Calculated properties

PBE0-D3(BJ) predicts that the gas-phase reaction CHF3 → CHF2 + F (remark: not checked against measurements) has a reaction enthalpy at 298 K of 514.6 kJ/mol and a reaction entropy at 298 K and 1 bar of 155 J/(mol K).

one-shot HSE06 on r2SCAN+rVV10 orbitals and geometries predicts that a free-standing (110) film of 8 cation layers cut from polar orthorhombic (Pca21) HfO2 (polar axis c, with 5 H2O taken up on each face per 36 Å² cell) (remark: not checked against measurements; some molecules are loosely bound and turn easily; sensitive to the arrangement of H; the k-mesh can miss a band edge) has an ionisation energy (face with the higher vacuum level) of 6.72 eV, an ionisation energy (face with the lower vacuum level) of 6.52 eV, an electron affinity (face with the higher vacuum level) of 0.82 eV, an electron affinity (face with the lower vacuum level) of 0.62 eV and a theoretical band gap (counting any surface states) of 5.90 eV.

HSE06 gives a substitutional Ca impurity at the Si site in 4H-SiC (at a cubic (k) Si lattice site, total spin moment 1 μB in the +1 charge state and 2 μB in the 0 charge state) (remark: the spin is unsure; may be a broken-symmetry spin state) a mass-weighted displacement ΔQ between the charge states (+1/0) of 1.07 amu^½ Å and a largest displacement of an atom between the charge states (+1/0) of 0.12 Å.

HSE06 gives Ni₁₃Lu₄C₄ (Cmmm) (r2SCAN-relaxed structure, c < a < b) a product ρλ of resistivity and mean free path (constant mean free path, along a) of 22.6 ×10⁻¹⁶ Ω m², a product ρλ of resistivity and mean free path (constant mean free path, along b) of 27.9 ×10⁻¹⁶ Ω m², a product ρλ of resistivity and mean free path (constant mean free path, along c) of 33.2 ×10⁻¹⁶ Ω m² and a product ρλ of resistivity and mean free path (constant mean free path, from the conductivity's mean over directions) of 27.2 ×10⁻¹⁶ Ω m².

r2SCAN+rVV10 predicts that the tetragonal (P42/nmc) phase of HfO₂ doped with Mg on 3.12% of cation sites, with 1.56% of the O sites vacant for charge compensation (on a (001) polar-phase template at -3% epitaxial strain, in its own energetically favored orientation, one Hf₃₁MgO₆₃ quasirandom configuration) (remark: the tetragonal cell is distorted, and is tetragonal only on average) has an effective coordination number of Mg of 5.8, a mean bond length of Mg of 2.106 Å, an effective coordination number of Hf of 6.7, a mean bond length of Hf of 2.117 Å, an effective coordination number of O of 3.4 and a mean bond length of O of 2.117 Å.

PBEsol predicts that the band of the scissor of SiH2 bonded to Cl and Si (one mode per cell) at the reacting site after the step SiH2Cl2(g) → SiH2Cl* + Cl* (at the two atoms of one dimer (bare Si and bare Si)) on Si (001) (2×1 phase, H-capped elsewhere) (A_cell = 2.4 nm²) (remark: the product may have lower forms) has a harmonic wavenumber of 876 cm-1.

rev-vdW-DF2 in Quantum ESPRESSO on VASP's geometries predicts that an antiparallel bilayer of boron phosphide on WS2 in AbA Ba stacking (site order bottom to top, uppercase = anion, coherently strained layers) (remark: not checked against measurements) has an electrostatic potential step (vacuum above minus below) of 99.6 mV.

ωB97M-V//ωB97X-D3(BJ) gives the gas-phase fragmentation of the GeS anion to S⁻ and neutral Ge (remark: not checked against measurements; an atom's spin-orbit lowering may be too small) a dissociation energy at 0 K of 4.05 eV.

ωB97M-V//ωB97X-D3(BJ) predicts that gaseous W(NH3)⁻ (in loosely held pieces, anion of: amminetungsten) has a ground-state spin multiplicity of 6.

rev-vdW-DF2 predicts that a bilayer of GaSe-type In2SSe (Se-In-In-S from the bottom) on InSe midway between AbbA BaaB and AbbA CbbC stacking (site order bottom to top, uppercase = anion, coherently strained layers) (remark: not checked against measurements) has an electrostatic potential step (vacuum above minus below) of -231.7 mV.

HSE06 on r2SCAN geometries gives SiGe (F-43m) with P on 6.25% of the Si sites (1.5×10²¹ cm⁻³) (ordered alloy, periodic array of neutral dopants, at the undoped r2SCAN lattice, no spin-orbit coupling) (remark: this method missed its lab check) a theoretical change in the band gap on doping (between the host-like band edges) of -0.025 eV.

r2SCAN gives a Zn atom (neighbours O at 1.92, 1.93, 1.94 and 1.99 Å; nearest metal Ga at 3.01 Å; 4.82 Å from the defect) at an O vacancy (charge +1; the missing O was bonded to 2 Ga and 1 Zn; nearest metals Zn at 1.8 Å, Ga at 1.9 Å, Ga at 2.3 Å, Ga at 2.9 Å and Ga at 3.6 Å) in amorphous In-Ga-Zn oxide (In:Ga:Zn = 1:2:1) (remark: a learned potential made the glass; this form is never the stable one in HSE06) a net s spin on the atom (in its PAW sphere) of 0.003 electrons, a net p spin on the atom (in its PAW sphere) of 0.003 electrons and a net d spin on the atom (in its PAW sphere) of 0.003 electrons.